Formula	Symmetry	Case	Method	Remark	Result	lab value
monoclinic Mg2Sn2GeO8	C2, No. 5	-	evGW0@r²SCAN	-	theoretical electronic band gap 5.18 eV	-
tetragonal MgTiGa2	P4/mmm, No. 123	Ti_Ga^× defect, 32-atom supercell	DFT-r2SCAN	-	density of states within about 0.4 eV of the Fermi energy 0.453 states/eV per atom	-
trigonal BiSb5Se9	P31m, No. 157	-	r²SCAN+D3(BJ)	-	volume 27.9 Å³ per atom	-
monoclinic Mg3Sn2ZnO6	Pm, No. 6	Se_O defect (next to 1 Mg and 3 Sn), 1 out of 24	HSE06+D3(BJ)	doubtful: it includes the strain energy of another functional's geometry	substitution energy E_sub 3.65 eV	-
orthorhombic Rb2PdSSe	Cmc21, No. 36	(100) surface plane, 3.7 Å thick	DFT-HSE06	-	surface formation energy 0.43 J/m^2	-
trigonal B3P2As	P3m1, No. 156	(11-20) surface plane, 9.8 Å thick	DFT-PBEsol	-	electron affinity χ 5.05 eV	-
Hf3Zr3FeBi2	P31m	Na substituting for Zr, 1 in 9	DFT-HSE06	-	density of states within about 0.4 eV of the Fermi energy 0.474 states/eV per atom	-
tetragonal magnesium indium selenide	I-42m, No. 121	(101) surface plane, 5.2 Å thick	HSE12	-	theoretical electronic band gap 2.56 eV	-
triclinic Ba3Zn3Ga	P-1, No. 2	Sr_Ba defect (7-fold site), 1 out of 12	DFT-HSE06	doubtful: it relaxed to a cell whose proportions differ from the given one's by over 8%	density of states within about 0.4 eV of the Fermi energy 0.693 states/eV per atom	-
chalcopyrite copper gallium sulfide	-	Rh_Cu defect, 1 out of 8	revPBE0	doubtful: the run may have ended in a false, metastable or unconverged electronic or spin state	theoretical largest energy gap near the Fermi level 0.774 eV; theoretical energy separation between the highest filled and lowest empty states 0.000 eV	undoped CuGaS2 (I-42d): band gap = 2.33 eV
rhombohedral Ti2WC2	R3m, No. 160	Nb_Ti defect (3-fold site), 1 out of 14	r²SCAN+SOC	doubtful: it includes the strain energy of another functional's geometry	substitution energy E_sub 0.39 eV	-
Cs4CrSe3S	Cm	-	DFT-PBEsol	-	highest spin magnetic moment among all atomic sites 1.948 Bohr magnetons; Cs4CrSe4–Cs4CrS4 mixing energy (I-42m endmembers as reference) 0.026 meV/atom	-